{"formula": "rhombohedral Sc2SbTe", "sg": "R3m", "case": "neutral missing tellurium atom (VTe), 28-atom cell", "xc": "TASK", "electronic DOS in a window of about ±0.4 eV centered on the Fermi energy [states/eV per atom]": 0.584}
{"formula": "2Ha-tantalum diselenide", "case": "ruthenium-for-tantalum substitution (RuTa), 1 in 8", "xc": "r²SCAN+D3(BJ)", "unit-cell parameter a [Å]": 3.424, "lattice constant c [Å]": 12.96, "mean distance between the dopant and its 6 nearest neighbours [Å]": 2.535, "relative variation of the volume per atom [%]": -1.396}
{"formula": "trigonal Co2AgCu3", "sg": "P3m1", "case": "nickel-for-copper substitution (NiCu) (next to 3 Ag and 9 Cu), 16.7% Ni", "xc": "r²SCAN+rVV10", "electronic DOS in a window of about ±0.4 eV centered on the Fermi energy [states/eV per atom]": 0.554, "DOS spin polarization near EF [%]": -42.89, "total magnetization of the cell [μB]": 7.537, "maximum local spin moment [μB]": 1.941}
{"formula": "NbSe2I2", "sg": "C2/m", "case": "sheet, 1 layer", "xc": "rev-vdW-DF2", "electron affinity χ [eV]": 4.3}
{"formula": "YTi2Rh3", "sg": "P4/mmm", "xc": "PBEsol", "ΔHf [eV/atom]": -0.8}
{"formula": "triclinic Ti4V3C2N5", "sg": "P-1", "case": "neutral missing vanadium atom (Va_{V}) (next to 2 C and 4 N), 28-atom cell", "xc": "PBEsol", "electronic DOS in a window of about ±0.4 eV centered on the Fermi energy [states/eV per atom]": 0.388}
{"formula": "monoclinic Cr2Rh5", "sg": "C2/c", "xc": "MACE-MPA-0 (machine-learned potential)", "Hill-averaged shear modulus GH [GPa]": 125.1, "isotropic Young's modulus in the Voigt–Reuss–Hill (VRH) scheme [GPa]": 317.8, "Poisson's ratio (Voigt–Reuss–Hill average)": 0.270, "aggregate compressional wave velocity VP [km s⁻¹]": 6.042, "transverse elastic wave velocity in the polycrystal [km s⁻¹]": 3.393, "θD^el [K]": 472.1}
{"formula": "Hf5Co2Sb", "sg": "Fmmm", "case": "neutral Hf-on-Co antisite, 32-atom cell, from the pure elements", "xc": "vdW-DF2", "remark": "doubtful: it includes the strain energy of another functional's geometry", "energy of formation [eV]": 2.9}
{"formula": "tetragonal ordered Ta0.8Nb0.2(001) slab", "sg": "I4/m", "case": "9.8 Å film", "xc": "HSE06", "work function Φ [eV]": 3.6}
{"formula": "rhombohedral CsK2Cu3Sb2", "sg": "R-3m", "case": "neutral missing antimony atom (VSb), 32-atom cell", "xc": "PBEsol", "remark": "doubtful", "total magnetization of the cell [μB]": 0.494, "maximum local spin moment [μB]": 0.018}
{"formula": "monoclinic Ga3PAs2", "sg": "Pm", "case": "neutral missing arsenic atom (VAs) (site 2 of 4), 24-atom cell", "xc": "BEEF-vdW", "calculated electronic gap between occupied and empty levels [eV]": 0.000}
{"formula": "CaTlTeI", "sg": "R3m", "xc": "HSE06", "calculated band gap [eV]": 2.6}
{"formula": "orthorhombic Cs2MgPbAsP", "sg": "Pmm2", "xc": "PBEsol", "volume per atom [A^3/atom]": 33}
{"formula": "tetragonal CsNa2CuS2(100) slab", "sg": "I4/mmm", "case": "9.9 Å film", "xc": "PBEsol", "electron affinity χ [eV]": 2.1}
{"formula": "B2 IrAl", "sg": "Pm-3m", "xc": "rev-vdW-DF2", "electronic DOS in a window of about ±0.4 eV centered on the Fermi energy [states/eV per atom]": 0.380}
{"formula": "trigonal NiAl5", "sg": "P-3m1", "xc": "r2SCAN", "electronic DOS in a window of about ±0.2 eV centered on the Fermi energy [states/eV per atom]": 0.372}